{"compound": "Cr₂BaO₄", "space_group": "P2₁/m", "method": "r2SCAN meta-GGA", "density [g/cm3]": 5.40, "E_hull (compound itself excluded from the hull) [meV atom⁻¹]": -61, "E_coh [eV atom⁻¹]": 5.54, "expt.": "Cr2BaO4 (orthorhombic): density 4.9 g/cm³"}
{"compound": "VNaH₄", "space_group": "P4/mmm", "method": "r2SCAN meta-GGA", "density [g/cm3]": 2.59, "E_hull (compound itself excluded from the hull) [meV atom⁻¹]": 31, "E_coh [eV atom⁻¹]": 2.72, "total density of states (TDOS) at E_F [per eV per atom]": 0.05}